First-principles data

With PBE0-1/3, we obtain for hexagonal LiBa2AgAs2 (space group P-6m2) a volume of 27 Å³ per atom.
Calculations on hexagonal LaPdSi (space group P-6m2) (+1.2% [1-100] uniaxial strain) with r2SCAN-L yield a volume of 23 Å³ per atom.